Computed values

Q: What does hybrid DFT (HSE06) give for C on O's site next to Ge on Al's site in α-Al2O3 [R-3c] (charge +1, spin 1, about C1 symmetry, nucleus: O with 4 Al at 1.86 to 2.04 Å, 2.57 Å from the atom with the most spin)?
A: The integrated p spin density inside the atomic PAW sphere is 0.060 electrons.

Task: estimate the hybrid DFT (HSE06) result for Y_Hf-C_O in o-HfO2 [Pca2_1, no. 29] (charge 0, spin 1/2, on the O site with 4 Hf at a mean 2.18 Å, about C1 symmetry, nucleus: O with 1 C at 1.44 Å and 4 Hf at 2.16 to 2.74 Å, 1.44 Å from the atom with the most spin) (remark: the electron may be partly the host's own).
Answer: integrated p spin density inside the atomic PAW sphere 0.073 electrons